Computed values

| Compound | Symmetry | Theory | c44 [GPa] | Hill-averaged Poisson ratio |
|---|---|---|---|---|
| AlInN5Sc3 | R3m, rhombohedral | MACE-MPA-0+D3(BJ) (machine-learned potential) | 123.1 | 0.239 |